{"compound": "trigonal Ag2LiH6", "space_group": "#150", "system": "(10-10) plane strained biaxially by -1.5%", "method": "LDA", "density of states within about 0.2 eV of the Fermi level [states/eV per atom]": 0.110, "energy relative to the unstrained cell [meV/atom]": 1.163, "mean in-plane stress, positive in tension [GPa]": -1.518}
{"compound": "trigonal HfMgHg2Se4", "space_group": "#164", "method": "PET-OMat-S (machine-learned potential)", "remark": "without LO-TO splitting", "highest zone-center phonon frequency [cm-1]": 265}
{"compound": "SrPbCl4", "space_group": "P4/nmm", "method": "LAK", "theoretical smallest direct gap [eV]": 4.134}
{"compound": "monoclinic Ni3CoGe2Si2", "space_group": "#6", "system": "+2.4% biaxial (001) strain at constant perpendicular cell length", "method": "SevenNet-0 (machine-learned potential)", "energy relative to the unstrained cell [meV/atom]": 15.27, "mean in-plane stress, positive in tension [GPa]": 7.445}